Calculated properties

At the r²SCAN level, a (110) slab of cubic MgTiZn$_2$ in No. 225 (8.9 Å film) shows a surface energy σ of 1.4 J m-2.